Q: What does r2SCAN+rVV10 give for Ca3PdO4 (space group C2/m)?
A: The magnetic moment is 0.00 μB per atom.

Task: estimate the r2SCAN result for ZrCl (space group R-3m).
Answer: magnetic moment 0.00 μB per atom